Computed values

TiSi$_2$(001) [Fddd] on top of La$_2$O$_2$Se(0001) | r2SCAN+rVV10 with HSE06 band edges (remark: this method failed a lab check: a barrier's change between two metals on one substrate) | Schottky barrier to the conduction band: 0.705 eV | Schottky barrier to the valence band: 2.56 eV